formula & space group & case & theory & remark & result \\
\hline
ordered PbSi$_{0.5}$Ge$_{1.5}$ & Cm, #8 & under an applied pressure of 6 GPa & PBEsol & without LO-TO splitting & maximum zone-center phonon frequency (no LO-TO splitting) 409 cm^-1 \\
B8 Cr1 Fe1 & P2/m, #10 & - & PBEsol & - & calculated band gap 0.00 eV \\
As3 In6 P2 Sb1 & P$\bar{4}$m2, #115 & - & PET-OMAD-S+D3(BJ) (machine-learned potential) & - & bulk elastic modulus 59 GPa \\
BaCaCu2Ag2 & P-3m1 & - & r2SCAN & - & DOS within ~0.2 eV of E$_{F}$ 0.360 states/eV per atom; orientationally averaged unscreened plasma frequency 4.179 eV; unscreened plasma energy in the basal plane 4.708 eV; bulk resistivity × MFP, directional mean 20.42 10⁻¹⁶ Ω m²; in-plane ρλ product 16.97 10⁻¹⁶ Ω m² \\